First-principles data

With ωB97M-V/SMD//B3LYP-D4, we obtain for Ti–O bond cleavage in Ti(OH)3-OTi(OH)3 (a cluster model of TiO2) by NH3 in aqueous solution (3 extra explicit H2O, [etchant] = 1 M, incoming ligand coordinates to the metal first) (remark: this method missed its lab check; includes the metal's uptake of water; the metal may hold too few waters; forms with a further bridge, which can be much lower, were left out) an electronic complexation energy (reactant complex minus separated reactants) of -94.3 kJ mol⁻¹, an electronic energy of TS1 (Ti–N bond formation) relative to the isolated reactants of -50.9 kJ mol⁻¹, an electronic energy ΔE of intermediate 1 (bond unbroken, new ligand other than H₂O on the metal centre) with respect to the free reactants of -94.9 kJ mol⁻¹, a ΔE(TS2, H transfer) relative to separated reactants of -44.3 kJ mol⁻¹, a ΔE_el of INT2 vs. separated reactants (scissile bond intact, new non-aqua ligand on the metal) of -60.8 kJ mol⁻¹ and an electronic energy of TS3 (Ti-O bond cleavage) relative to the separated reactants of -37.9 kJ mol⁻¹. Calculations on the Si–N bond-breaking reaction between HF and Si(NH2)3-NH2 (silicon nitride in the cluster approximation) under aqueous conditions (3 added explicit waters, c(etchant) = 1 mol/L, along the associative path) with ωB97M-V/SMD//B3LYP-D4 (remark: this method missed its lab check) yield an electronic complexation energy (reactant complex minus separated reactants) of -62.5 kJ mol⁻¹, an electronic energy of TS1 (Si–F bond formation) relative to the isolated reactants of -51.9 kJ mol⁻¹, a ΔE_el(separated reactants → intermediate adduct) of -116.7 kJ mol⁻¹, an electronic energy ΔE of the second TS (rupture of the Si–N bond) measured from the separated reactants of -83.3 kJ mol⁻¹ and an electronic energy of the product complex relative to the isolated reactants of -162.6 kJ mol⁻¹. With ωB97M-V/SMD//B3LYP-D4, we obtain for Si–Si oxidation by HO2⁻(aq) in silicon modeled as the SiH2(OH)-SiH2OH cluster (3 additional explicit water molecules, 1 M etchant, stepwise oxidation) (remark: this method missed its lab check) an electronic complexation energy (reactant complex minus separated reactants) of -75.8 kJ mol⁻¹, an electronic energy of TS1 (Si–O bond formation) relative to the isolated reactants of -55.9 kJ mol⁻¹, a ΔE_el(separated reactants → intermediate adduct) of -73.7 kJ mol⁻¹, an electronic energy of the second transition state relative to the separated reactants (Si-O forms, Si-Si breaks, O-O breaks and H transfer) of -46.5 kJ/mol and an electronic energy of the product complex relative to the isolated reactants of -658.0 kJ mol⁻¹. With ωB97M-V/SMD//B3LYP-D4, we obtain for Si–H bond cleavage in the silicon cluster model Si(SiH3)3-H by HF2⁻ in aqueous solution (3 added explicit waters, c(etchant) = 1 mol/L, along the associative path) (remark: this method missed its lab check) an electronic complexation energy (reactant complex minus separated reactants) of -22.5 kJ mol⁻¹, an E_el(TS1) − E_el(separated reactants) for Si–F bond formation with 2 H transfers of 14.5 kJ mol⁻¹, a ΔE_el(separated reactants → intermediate adduct) of 6.6 kJ mol⁻¹, a TS2 electronic energy referenced to the free reactants (Si-H bond-breaking and H-transfer step) of 43.9 kJ mol⁻¹ and an electronic energy of the product complex relative to the isolated reactants of -71.6 kJ mol⁻¹. With ωB97M-V/SMD//B3LYP-D4, we obtain for the Sn(OH)3-NHSn(OH)3 + HF2⁻ reaction in water (Sn–N cleavage, cluster model of an oxidized Sn nitride surface) (3 extra explicit H2O, [etchant] = 1 M, incoming ligand coordinates to the metal first) (remark: this method missed its lab check; includes the metal's uptake of water; the metal may hold too few waters; forms with a further bridge, which can be much lower, were left out) an electronic complexation energy (reactant complex minus separated reactants) of -184.5 kJ mol⁻¹, an electronic energy of the first saddle point (Sn–F bond making with H transfer) relative to the separated-reactant asymptote of -187.3 kJ mol⁻¹, an electronic energy ΔE of intermediate 1 (bond unbroken, new ligand other than H₂O on the metal centre) with respect to the free reactants of -224.7 kJ mol⁻¹, an electronic energy of the second transition state relative to the separated reactants (Sn-F forms and H transfer) of -167.6 kJ/mol, a ΔE_el of INT2 vs. separated reactants (scissile bond intact, new non-aqua ligand on the metal) of -237.3 kJ mol⁻¹ and an electronic energy of TS3 (Sn-N bond cleavage) relative to the separated reactants of -174.8 kJ mol⁻¹. With ωB97M-V/SMD//B3LYP-D4, we obtain for the reaction of the silicon oxynitride model cluster Si(NHSiH3)(OSiH3)(OH)-NHSiH3 with aqueous OH⁻ to break the Si–N bond (3 added explicit waters, c(etchant) = 1 mol/L, along the associative path) (remark: this method missed its lab check) an electronic complexation energy (reactant complex minus separated reactants) of -79.0 kJ mol⁻¹, an electronic energy of TS1 (Si–O bond formation) relative to the isolated reactants of -31.7 kJ mol⁻¹, a relative electronic energy of the first intermediate (adduct, separated reactants = 0) of -86.3 kJ mol⁻¹, a ΔE(TS2, H transfer) relative to separated reactants of -39.8 kJ mol⁻¹, a ΔE_elec of INT2 (adduct) vs. separated reactants of -56.5 kJ mol⁻¹ and an electronic energy of TS3 (Si-N bond cleavage) relative to the separated reactants of -52.0 kJ mol⁻¹. With ωB97M-V/SMD//B3LYP-D4, we obtain for the aqueous cleavage of the Ge-Ge bond of Ge(GeH3)(OH)2-GeH3 (a cluster model of germanium) by HCl (3 further explicit waters, etchant at 1 mol/L, its parts already together, direct path with no adduct) (remark: this method missed its lab check) an electronic complexation energy (reactant complex minus separated reactants) of -55.9 kJ mol⁻¹, an electronic energy of the first transition state relative to the separated reactants (Ge-Cl forms and Ge-Ge breaks) of 65.0 kJ/mol, a relative electronic energy of the bond-cleaved intermediate with a new group on the central atom (separated reactants as zero) of 67.5 kJ mol⁻¹, a ΔE(TS2, 2 H transfers) relative to separated reactants of 83.9 kJ mol⁻¹ and an electronic energy of the product complex relative to the isolated reactants of -53.9 kJ mol⁻¹. With ωB97M-V/SMD//B3LYP-D4, we obtain for the wet-etch step in which F⁻(aq) cleaves the Ge-Ge bond of GeH(GeH3)(SiH3)-GeH3 (cluster model of SiGe) (3 additional explicit water molecules, 1 M etchant, direct pathway without adduct formation) (remark: this method missed its lab check) an electronic complexation energy (reactant complex minus separated reactants) of -25.6 kJ mol⁻¹, a relative electronic energy of the bond-cleaved intermediate with a new group on the central atom (separated reactants as zero) of 79.7 kJ mol⁻¹, an electronic energy of the second transition state relative to the separated reactants (Ge-O forms and H transfer) of 116.4 kJ/mol and an electronic energy of the product complex relative to the isolated reactants of 21.7 kJ mol⁻¹. Calculations on the aqueous cleavage of the Si-Si bond of SiH3-SiH3 (a cluster model of silicon) by HF with acetic acid (3 further explicit waters, etchant at 1 mol/L, its parts already together, direct path with no adduct) with ωB97M-V/SMD//B3LYP-D4 (remark: this method missed its lab check) yield an electronic complexation energy (reactant complex minus separated reactants) of -21.6 kJ mol⁻¹, an electronic energy of the transition state relative to the separated reactants (Si-F forms, Si-Si breaks and 4 H transfers) of 68.2 kJ/mol and an electronic energy of the product complex relative to the isolated reactants of -111.8 kJ mol⁻¹. With ωB97M-V/SMD//B3LYP-D4, we obtain for the aqueous cleavage of the Si-N bond of Si(NH2)2F-NH2 (a cluster model of silicon nitride) by F⁻ (3 further explicit waters, etchant at 1 mol/L, associative path) (remark: this method missed its lab check) an electronic complexation energy (reactant complex minus separated reactants) of -42.6 kJ mol⁻¹, an electronic energy of TS1 (Si–O bond formation) relative to the isolated reactants of -9.5 kJ mol⁻¹, a relative electronic energy of the first intermediate (adduct, separated reactants = 0) of -22.4 kJ mol⁻¹, a ΔE(TS2, 2 H transfers) relative to separated reactants of 8.7 kJ mol⁻¹, a ΔE_elec of INT2 (adduct) vs. separated reactants of -91.2 kJ mol⁻¹ and an E_el(INT3, adduct) − E_el(separated reactants) of -91.3 kJ mol⁻¹. Calculations on the cleavage of the Ge–Si bond by aqueous OH⁻ in the GeH(SiH3)F-SiH3 cluster model of SiGe (3 added explicit waters, c(etchant) = 1 mol/L, along the associative path) with ωB97M-V/SMD//B3LYP-D4 (remark: this method missed its lab check) yield an electronic complexation energy (reactant complex minus separated reactants) of -29.4 kJ mol⁻¹, an E_el(TS1) − E_el(separated reactants) for Ge–O bond formation with 2 H transfers of -20.4 kJ mol⁻¹, a relative electronic energy of the first intermediate (adduct, separated reactants = 0) of -83.0 kJ mol⁻¹, an electronic energy of the second intermediate (bond cleaved, new group on the central atom) relative to the separated reactants of 18.4 kJ mol⁻¹, an electronic energy of the third transition state (hydrogen transfer) with respect to the separated reactants of 45.0 kJ mol⁻¹ and an electronic energy of the product complex relative to the isolated reactants of -93.7 kJ mol⁻¹. Calculations on the reaction of the silicon oxynitride model cluster Si(NHSiH3)(OSiH3)(OH)-NHSiH3 with aqueous HF2⁻ to break the Si–N bond (3 added explicit waters, c(etchant) = 1 mol/L, along the associative path) with ωB97M-V/SMD//B3LYP-D4 (remark: this method missed its lab check) yield an electronic complexation energy (reactant complex minus separated reactants) of -45.0 kJ mol⁻¹, an electronic energy of TS1 (Si–F bond formation) relative to the isolated reactants of -30.6 kJ mol⁻¹, a relative electronic energy of the first intermediate (adduct, separated reactants = 0) of -52.8 kJ mol⁻¹, a ΔE(TS2, 2 H transfers) relative to separated reactants of -38.8 kJ mol⁻¹, a ΔE_elec of INT2 (adduct) vs. separated reactants of -80.1 kJ mol⁻¹ and an E_el(INT3, adduct) − E_el(separated reactants) of -80.3 kJ mol⁻¹. Calculations on the splitting of GeCl3-OGeH3 (GeO2 model cluster) at the Ge–O bond by H2O2 (its O–O bond remaining unbroken) under aqueous conditions (3 added explicit waters, c(etchant) = 1 mol/L, along the associative path) with ωB97M-V/SMD//B3LYP-D4 (remark: this method missed its lab check) yield an electronic complexation energy (reactant complex minus separated reactants) of -26.8 kJ mol⁻¹, an electronic energy of TS1 (Ge–O bond formation) relative to the isolated reactants of -19.0 kJ mol⁻¹, a relative electronic energy of the first intermediate (adduct, separated reactants = 0) of -37.3 kJ mol⁻¹, a ΔE(TS2, H transfer) relative to separated reactants of -15.7 kJ mol⁻¹, a ΔE_elec of INT2 (adduct) vs. separated reactants of -30.2 kJ mol⁻¹ and an electronic energy of the third transition state (hydrogen transfer) with respect to the separated reactants of -17.9 kJ mol⁻¹. Calculations on wet-chemical scission of the yttrium silicate model compound Y(OH)2(H2O)–OSi(OH)3 at its Y–O linkage by HF combined with H3O⁺ in aqueous medium (extra explicit H2O: 3, etchant: 1 mol/L, preassociated, pathway: metal binds incoming ligand first) with ωB97M-V/SMD//B3LYP-D4 (remark: this method missed its lab check; includes the metal's uptake of water; the metal may hold too few waters; forms with a further bridge, which can be much lower, were left out) yield an electronic complexation energy (reactant complex minus separated reactants) of -235.1 kJ mol⁻¹, an electronic energy of TS1 (Y–F bond formation) relative to the isolated reactants of -221.4 kJ mol⁻¹, an electronic energy ΔE of intermediate 1 (bond unbroken, new ligand other than H₂O on the metal centre) with respect to the free reactants of -265.6 kJ mol⁻¹, a ΔE(TS2, 2 H transfers) relative to separated reactants of -217.1 kJ mol⁻¹, a ΔE_el of INT2 vs. separated reactants (scissile bond intact, new non-aqua ligand on the metal) of -224.1 kJ mol⁻¹ and an electronic energy of TS3 (Y-O bond cleavage) relative to the separated reactants of -214.2 kJ mol⁻¹. With ωB97M-V/SMD//B3LYP-D4, we obtain for the cleavage of the Ge–Ge bond in Ge(GeH3)2F-GeH3 (Ge cluster model) by F⁻ in aqueous solution (3 added explicit waters, c(etchant) = 1 mol/L, along the associative path) (remark: this method missed its lab check) an electronic complexation energy (reactant complex minus separated reactants) of -30.2 kJ mol⁻¹, a relative electronic energy of the first intermediate (adduct, separated reactants = 0) of -50.6 kJ mol⁻¹, an electronic energy of the second intermediate (bond cleaved, new group on the central atom) relative to the separated reactants of 52.1 kJ mol⁻¹, an electronic energy of the third transition state (hydrogen transfer) with respect to the separated reactants of 76.4 kJ mol⁻¹ and an electronic energy of the product complex relative to the isolated reactants of -40.3 kJ mol⁻¹. With ωB97M-V/SMD//B3LYP-D4, we obtain for the aqueous cleavage of the Si-H bond of Si(SiH3)3-H (a cluster model of silicon) by acid hydrolysis with H3O⁺ (3 additional explicit water molecules, 1 M etchant, direct pathway without adduct formation) (remark: this method missed its lab check; probably too high, as the hydronium must stay beside the bond) an electronic complexation energy (reactant complex minus separated reactants) of -20.9 kJ mol⁻¹, an electronic energy of the transition state relative to the separated reactants (Si-O forms, Si-H breaks and 3 H transfers) of 93.4 kJ/mol and an electronic energy of the product complex relative to the isolated reactants of -27.1 kJ mol⁻¹.